compound  symmetry  case  method  remark  result  experiment
Sn2NiPd4Au  Amm2  -  OFR2  -  average DOS within approximately ±0.2 eV of the Fermi level 0.449 states/eV per atom  -
Co5Zr  F-43m  -  DFT (PBEsol)  -  mean atomic volume 12.1 Å³ per atom  -
CoFeTaTi  F-43m  -  DFT-LDA  -  magnetic moment 0.23 Bohr magnetons per atom  -
ordered ZnSe0.5S0.5  P-4m2  -  HSE06 hybrid DFT  -  formation energy -0.91 eV atom⁻¹  -
R-Nb2O5  C2/m  -  HSE06 hybrid DFT  -  CBM effective mass 0.63 m₀  Nb2O5 (phase not stated): electron mass 3 m_e (density-of-states)
MgCaRb2As2  P-4m2  -  PET-OMat-S+D3(BJ) (machine-learned potential)  without LO-TO splitting  top zone-centre optical mode 251 cm⁻¹  -
GaSbSe  Cm  under an applied pressure of 2 GPa  mTASK  -  calculated E_g (direct) 2.477 eV  -
Ni3Mo  Pmmm  -  DFT (PBEsol)  -  polycrystalline P-wave velocity 6.248 km s⁻¹; polycrystalline shear wave velocity 3.190 km s⁻¹; Debye characteristic temperature from elastic data 470.7 K  -
PbI4  I-42m  -  PET-OMat-S+D3(BJ) (machine-learned potential)  -  mean atomic volume 43.5 Å³ per atom  -
Te2I  C2/m  -  PET-OMat-S+D3(BJ) (machine-learned potential)  -  formation energy -0.19 eV atom⁻¹  -
USb2  P4/nmm  -  r2SCAN meta-GGA  not the ground state  magnetic moment 0.67 Bohr magnetons per atom  -
Ru5ZrSi4  P4/mmm  -  r2SCAN meta-GGA  -  mean atomic volume 13.3 Å³ per atom  -
C10H8Cl2AuI2N2  P-1  -  r2SCAN+D3(BJ)  doubtful: a missing or small moment may come from starting with too little spin, or none  average DOS within approximately ±0.4 eV of the Fermi level 0.110 states/eV per atom  -
In4Ni8Ti2ScZr  I4/mmm  -  mBEEF  -  average DOS within approximately ±0.4 eV of the Fermi level 0.687 states/eV per atom  -
FeKO3  Pm-3m  -  rev-vdW-DF2  -  mean atomic volume 11.0 Å³ per atom  -
C6N6O3  P2_1  under an applied pressure of 4 GPa  HISS  doubtful  reciprocal of the direction-averaged inverse hole effective mass 2.802 m₀  -